α-alumina, C_O-Vac_O associate, charge -1, spin 1/2, about C1 symmetry, nucleus: C with 4 Al at 1.85 to 1.91 Å, part of the defect, 4.03 Å from the atom with the most spin by r2SCAN on HSE06 geometries => net spin on the atom (in its Voronoi cell) 0.200 electrons